We ran DFT-PBEsol on a sheet of CdF2 and found that its E$_{vac}$ − E$_{CBM}$ is 4.9 eV.